At the HSE level, the (11-20) surface of Sc2Pd3Sn2 (R3m) (4.5 Å film) shows an average DOS within approximately ±0.2 eV of the Fermi level of 0.367 states/eV per atom.